DFT results

Zr2CN (space group #123), P4/mmm order with 22% unlike pairs by RPBE (remark: doubtful: it includes the strain energy of another functional's geometry) -> ΔE relative to the P4mm configuration 16.26 meV atom⁻¹
Ni4Si3Ge (space group #6) by GGA-PBE -> a 5.256 Å, b-axis lattice constant 3.372 Å, c-axis length 5.695 Å, density ρ 6.444 g/cm3, mean nearest-neighbour distance 2.304 Å, conventional unit-cell parameter β 90.04 degrees
CsPbClBr2 (space group #123), at 0.5 GPa by TPSS -> theoretical band gap 1.9 eV; vs experiment: CsPbClBr2 (phase not stated) at ambient pressure: band gap = 2.57 eV (polycrystal)
hafnium zirconium oxide (HfZrO2) (space group #150) by CHGNet 0.3.0 (machine-learned potential) -> volume per atom 13 Å³/atom
barium lead zirconium oxide (BaPbZr2O6) (space group #25), +2% biaxial strain in the (001) plane by HSE06@PBE -> theoretical minimum direct band gap 4.666 eV
magnesium zinc oxide (MgZnO2) (space group #156), P3m1 order with 50% unlike pairs by vdW-DF-C09 (remark: doubtful: it includes the strain energy of another functional's geometry) -> ΔE relative to the P3m1 ordered structure (33% unlike pairs) -6.252 meV atom⁻¹
Fe2Co3Pt3 (space group Pmmm) by MACE-MPA-0 (machine-learned potential) -> lowest zone-center optical phonon frequency (negative if imaginary) 86.17 1/cm
InS, sheet by HSE06 -> CBM depth below vacuum 4.3 eV